DFT results

δ′-Ti2N, W_Ti, 1 out of 20 | r2SCAN+SOC (remark: doubtful: it includes the strain energy of another functional's geometry) | substitution energy E_sub: 1.84 eV
hexagonal nickel silicide Ni2Si3 (P63/mmc, #194), Al_Ni, 1 out of 12 | DFT-HSE06 | DOS within ~0.4 eV of EF: 0.218 states/eV per atom